Simulation summary

| Formula | Symmetry | Case | Theory | Remark | Result |
|---|---|---|---|---|---|
| NbPt$_{3}$S$_{6}$Se$_{2}$ | P2/m | -3% biaxial strain in the (100) plane | PBE+D3(BJ) | - | a-axis lattice constant 5.371 Å; unit-cell parameter b 3.460 Å; lattice parameter c 11.82 Å; density 7.773 g/cm^3; mean NN distance 2.419 Å; shortest Nb nearest-neighbour distance 2.448 Å |
| Na$_{4}$SnO$_{4}$ | P-1 | - | PBE0@PBE | - | calculated band gap 4.5 eV |
| FePdGeSi | P21 | - | PET-OMat-S (machine-learned potential) | - | bulk modulus B 124 GPa |
| In4Sb3P | P-43m | - | DFT (PBE) | - | mean atomic volume 34 Å³/atom |
| InGa5N4As2 | Cm | - | MACE-MPA-0 (machine-learned potential) | - | bulk modulus B 78 GPa |
| CoNi$_{2}$Cu$_{3}$ | Cm | - | EAM (force field) | - | frequency of the lowest Γ-point optical mode (negative values denote imaginary frequencies) 108.6 cm⁻¹ |
| TaSi$_{2}$ | P6/mmm | - | DFT (PBEsol) | - | N(E$_{F}$) 0.404 states/eV per atom; ⟨v$_{F}$⟩ 8.894 10⁵ m/s; relative energy vs. the Fddd polymorph 460.1 meV per atom |
| CdZn5S4Se2 | P3m1 | - | DFT (PBE) | - | Debye characteristic temperature from elastic data 290.7 K |
| GaAlPSb | Cm | on the lattice of GaAlAsSb | DFT (PBE) | - | mean NN distance 2.524 Å; mean distance d$_{avg}$ of the 4 nearest atoms from the P site 2.501 Å |
| PtPdSi$_{2}$ | Pmn2$_{1}$ | +0.8% biaxial strain in the (100) plane | DFT (PBEsol) | - | mean atomic volume 15 Å³/atom |
| MgZn$_{5}$O$_{6}$ | Cm | -1.2% uniaxial strain along [100] | MACE-MPA-0+D3(BJ) (machine-learned potential) | - | elastic strain energy 0.617 meV per atom; uniaxial stress σ (positive in tension) -1.345 GPa |
| HfZr$_{2}$NbO$_{8}$ | Pmm2 | +2% biaxial strain in the (001) plane | DFT (PBEsol) | doubtful | DOS near E$_{F}$ (about ±0.4 eV) 0.249 states/eV per atom |